According to r2SCAN meta-GGA, triclinic BeCdGeS₃O (P1, triclinic) has a lattice constant a of 5.249 angstrom, a unit-cell parameter b of 5.531 angstrom, a c lattice constant of 5.782 angstrom, a density of 3.875 g/cc, a mean nearest-neighbour distance of 1.949 angstrom and a shortest Be–neighbor distance in the first coordination shell of 1.574 angstrom.
According to r2SCAN-L, cubic LaAgZn₂ (Fm3̄m, cubic) has a DOS within ~0.2 eV of EF of 0.433 states/eV per atom and a mean magnitude of the group velocity on the Fermi surface of 4.625 10⁵ m/s.
At the HSE06 hybrid DFT level, HfVO4 (I41md) (remark: doubtful) shows a theoretical VBM–CBM gap of 2.2 eV.
At the HSE06 hybrid DFT level, tetragonal Zn₄GeSe₅ (I4, tetragonal) shows a density of 5.811 g/cc, a mean nearest-neighbour distance of 2.485 angstrom, a lattice constant a of 8.215 angstrom, a c lattice constant of 6.173 angstrom and an average Zn-site bond length (6 nearest neighbors) of 2.780 angstrom.
According to vdW-DF3-opt2, CuGeP2 (I-42d) has an average volume per atom of 19 Å³ per atom.
At the HISS level, tetragonal AuAgCu₂ (P4/mmm, tetragonal) shows a softest optical mode frequency at q = 0 (negative if unstable) of 99.57 cm^-1.
According to MACE-MPA-0 (machine-learned potential), TaNb2C (P63/mmc) has an E_form of -0.3 eV/atom.
At the vdW-DF3-opt1 level, Zn2NH (R-3m) shows an average volume per atom of 10 Å³ per atom.